Computed values

r²SCAN+D3(BJ) gives triclinic MgBiSbF₁₂ in P1, no. 1 (under biaxial strain of +3% in the (001) plane) (remark: without LO-TO splitting) a highest zone-center phonon frequency of 690 cm-1.
r²SCAN+D4 predicts that orthorhombic magnesium gallate in Cmcm, no. 63 has a calculated band gap of 3.74 eV.
Measurements on TiAl3 (phase not stated) find a band gap of 0 eV (metallic, no gap). HSE06 hybrid DFT gives TiAl3 in P4/mmm a calculated band gap of 0.00 eV.
DD-r²SCANH predicts that cubic silicon tetrafluoride in I4̄3m, no. 217 has a calculated smallest direct gap of 16.24 eV.
HSE06 hybrid DFT predicts that tetragonal NbRuCu₂ in P4/mmm, no. 123 has a density of states within about 0.2 eV of the Fermi level of 0.551 states/eV per atom and a mean Fermi velocity of 4.326 10⁵ m/s.
GW (G0W0 from r²SCAN) gives Sn5CdS6 in C2/m a calculated smallest direct gap of 0.613 eV.
HSE06 hybrid DFT predicts that monoclinic calcium metaphosphate in C2/m, no. 12 (remark: without LO-TO splitting) has a highest zone-center phonon frequency of 1295 cm-1.
DFT (PBEsol) predicts that tetragonal Cu₅AgSi in P4/mmm, no. 123 has a density of states within about 0.2 eV of the Fermi level of 0.341 states/eV per atom.